{"formula": "ordered ZnSe0.375Te0.625", "sg": "P3m1, No. 156", "case": "substitutional Cl impurity at the Te site (Cl_Te) (site 5 of 5), 1 in 15", "xc": "PET-OMat-S (machine-learned potential)", "substitution energy [eV]": -0.16}
{"formula": "intermetallic Mg5Ni(110) slab", "sg": "P4/mmm, No. 123", "case": "6.6 Å film", "xc": "HSE06", "remark": "doubtful: it includes the strain energy of another functional's geometry", "surface energy [J/m2]": 0.87}
{"formula": "HfTaVC2", "sg": "R3m", "xc": "vdW-DF3-opt1", "remark": "doubtful: it includes the strain energy of another functional's geometry", "formation energy [eV/atom]": -0.64}
{"formula": "D03-ordered triiron aluminide", "case": "substitutional Nb impurity at the Fe site (Nb_Fe) (next to 4 Al and 4 Fe), 1 in 24", "xc": "r²SCAN", "density of states within about 0.4 eV of the Fermi level [states/eV per atom]": 0.734, "spin polarisation near the Fermi level [%]": -52.21, "net spin moment of the cell [μB]": 52.62, "largest spin moment on one atom [μB]": 2.581}
{"formula": "InSbTe2(10-10) slab", "sg": "R-3m, No. 166", "case": "7.7 Å film", "xc": "r²SCAN", "calculated band gap [eV]": 0.44}
{"formula": "CoSi31 (cobalt silicide)", "sg": "P1, No. 1", "case": "far pair", "xc": "r²SCAN", "remark": "doubtful: a label or description may not fit the structure that was computed", "interaction energy of the pair (negative for attraction) [eV]": 0.236}
{"formula": "intermetallic Ca2AgIn8", "sg": "P4/mmm, No. 123", "xc": "LDA", "density of states within about 0.4 eV of the Fermi level [states/eV per atom]": 0.449}
{"formula": "L10 PtV(110) slab", "case": "9.4 Å film", "xc": "LDA (VWN)", "remark": "doubtful: it includes the strain energy of another functional's geometry", "surface energy [J/m2]": 3.15}